Computed values

Q: What does r²SCAN+rVV10 give for the reaction Ga-O-H* + Ti(OMe)4 → Ga-O-Ti(OMe)3* + MeOH (next cycle's ligand exchange; following O-H* + GaMe3 → O-GaMe2* + CH4 and then O-GaMe2* + H2O → O-GaMe(OH)* + CH4 and then O-GaMe(OH)* + H2O → O-Ga(OH)2* + CH4; the grafted Ga is bonded to one O and one OH of the surface) on low-cristobalite SiO2(101) carrying 4.9 single (Q³) SiOH groups per 100 Å² (in-plane supercell area of 1.63 nm²) (remark: the reference surface relaxed to a lower form; the starting fragment isn't quite the equation's)?
A: The d(Ti–O) of the new bond in the product is 1.95 Å.